First-principles data

When a Be substitutional on Al (Be$_{Al}$) in aluminium nitride (charge 0, spin 1/2, about C3v symmetry, nucleus: Al with 4 N at 1.89 to 1.91 Å, 4.97 Å from the atom with the most spin, mean of 3 alike) is calculated with HSE, the quadrupole coupling constant C$_Q$(²⁷Al) is 1.52 MHz, the quadrupole asymmetry parameter is 0.15, the Voronoi spin population of the atom is 0.002 electrons, the local p-channel spin population (PAW-sphere projection) is 0.001 electrons and the atomic d spin population ρ$_d$ (PAW sphere) is 0.001 electrons.